First-principles data

## SrSbO₃ (#12)
rSCAN results
cell volume per atom: 14.3 Å³ per atom

## V5B6 (Cmmm), -1.2% biaxial strain in the (001) plane
PET-OMAD-S (machine-learned potential) results
cell volume per atom: 8.4 Å³ per atom